Calculated properties

[r2SCAN+rVV10] bare (0001)-oriented cobalt surface, surface Co atom (bonded to 9 Co, and to Hf of the adsorbate; 0.2 Å below the adsorbate-free surface's top heavy atom) beside intact adsorbed HfBr4, surface concentration Γ = 1.19 nm⁻²: shortest bond length Co-Co = 2.29 Å, longest bond length Co-Co = 2.50 Å, bond length Co-Hf (to the adsorbate) = 2.29 Å